Formula & Symmetry & Case & Theory & On-site force constant of As (softest direction) [eV/Å²] & On-site force constant of As (intermediate direction) [eV/Å²] & On-site force constant of As (stiffest direction) [eV/Å²] \\
\hline
zinc-blende InP & F-43m & As on In's site, charge +1, 1 unpaired electron & r²SCAN & 8.1 & 8.1 & 8.4 \\